DFT results

Formula, Symmetry, Case, Functional, Remark, Result
CaIn4Bi2, C2/m, -, vdW-DF3-opt2, -, calculated energy band gap 0.0 eV
hexagonal Au2Nb, "P6/mmm, #191", -, PBEsol+SOC, -, lowest optical-branch frequency at the BZ center (negative for an imaginary mode) 58.94 cm^-1
orthorhombic AsPRb2Se6, "Imm2, #44", -, PBEsol+D3(BJ), doubtful: it relaxed to a cell whose proportions differ from the given one's by over 8%, calculated energy band gap 0.0 eV
W3Te, Pm-3n, on the lattice of Nb3Te, r²SCAN, -, average nearest-neighbor distance 2.713 Å; average distance from the W site to its 14 nearest neighbors 3.062 Å